DFT results

Formula	Method	Remark	Formation energy (reference species: BH₃(g), H₂(g)) [eV]
BH* on Ir(100)	optB88-vdW//rev-vdW-DF2	the same calculation in rev-vdW-DF2 missed its lab check	-2.47